Simulation summary

[DFT (LDA)] ZrSnSSe3 (P3m1), 1 + 1 superlattice: mean atomic volume = 24 Å3/atom
[PET-MAD-S 1.6 (machine-learned potential)] ordered AlSb0.5As0.5 (No. 115), (1+1) SL: mean atomic volume = 26 Å3/atom